Calculated properties

Zn7AlOF15 in Pmm2; r2SCAN+rVV10; shear modulus: 38 GPa; Young's modulus: 103 GPa
Mg3Sc2O6 in C2/m, ion: Cu, by: interstitial, directions: 1; HSE06 (on a learned potential's structures, which DFT didn't relax again where its forces were small, with any size correction from that potential's own relaxations, and in HSE06's lattice) (remark: here with no correction for the supercell's size); migration barrier for interstitial Cu along the easiest path, by HSE06: 4.77 eV
Na3BO3 in P63/m; HSE; magnetic moment: 0.00 μB/atom
Na15CuSi16O16N16 in P1; r²SCAN; density: 3.01 g/cm³; energy above competing phases: 28 meV/atom